First-principles data

crystal; space group; case; functional; remark; computed bandgap [eV]
cubic perovskite CsCaF3; No. 221; -; DFT-HSE06; -; 9.24
ThRh2Ge2; No. 139; -; r2SCAN+rVV10; -; 0.00
LaGeBO5; No. 144; -; DFT-HSE06; -; 6.09
Ba2PtAg; No. 31; -; DFT-r2SCAN; -; 0.00
NaTl2YCl6; No. 87; -; DFT-HSE06; -; 5.01
ZrTa3C4; C2/m; -; DFT-r2SCAN; -; 0.00
beta-Zn2P2O7; No. 12; -; DFT-r2SCAN; -; 4.56
Cd3In2O6; No. 12; -; DFT-r2SCAN; -; 0.93
Tl3AsS3; No. 160; start: r²SCAN; GW (G₀W₀@r2SCAN); -; 1.82
Pr2Co2B2Cl; No. 139; -; DFT-r2SCAN; 4f levels left out; 0.00
CaV2O6; No. 12; -; evGW0; -; 5.70
KLiZnO2; No. 12; -; HSE06+D3; -; 4.05
Na3VO3S; No. 161; -; DFT-HSE06; -; 4.37
GaTeCl; No. 58; -; DFT-r2SCAN; -; 2.59
glaserite-type K3Na(SeO4)2; -; -; DFT-HSE06; -; 5.96
TlYO2(NO3)2; No. 13; -; DFT-HSE06; -; 2.94